Computed values

monoclinic AsO$_9$V$_3$ (Cc, No. 9)
functional: r2SCAN
average QTAIM charge of V: 2.29 e
average QTAIM charge of As: 1.94 e
average QTAIM charge of O: -0.98 e

Mg2Co5GaB2 (P4/mbm)
functional: r2SCAN
Co–B nearest-neighbor distance: 2.00 Å
Co–Ga nearest-neighbor distance: 2.45 Å
Mg–B nearest-neighbor distance: 2.48 Å

monoclinic CrHfNa$_2$S$_4$ (P2/m, No. 10)
functional: r2SCAN
calculated E$_g$: 0.00 eV

trigonal CNSn$_2$Ti$_4$ (P$\bar{3}$m1, No. 164)
functional: r2SCAN
C 2p electron count per atom (filled states): 3.4
occupied C 2p band center relative to the Fermi level: -3.74 eV
N 2p electron count per atom (filled states): 4.1
occupied N 2p band center relative to the Fermi level: -5.69 eV

tetragonal Al$_4$Cu$_2$LaSi (P4/nmm, No. 129)
functional: r2SCAN
Al 3p electron count per atom (filled states): 2.2
occupied Al 3p band center relative to the Fermi level: -3.76 eV
Si 3p electron count per atom (filled states): 3.0
occupied Si 3p band center relative to the Fermi level: -3.41 eV

orthorhombic In (Cmce, No. 64)
functional: r2SCAN
product of resistivity and electron mean free path along the least favourable axis: 62.5 ×10⁻¹⁶ Ω m²

YbAuCd (Pnma)
functional: r2SCAN
real part of the dielectric function at 633 nm: -11
imaginary part of the dielectric constant at a wavelength of 633 nm: 15

Sn4SbTe2Se (P2/m), 119Sn Mössbauer spectrum
functional: r²SCAN+rVV10
mean IS (vs. CaSnO$_3$ or SnO$_2$): 3.20 mm/s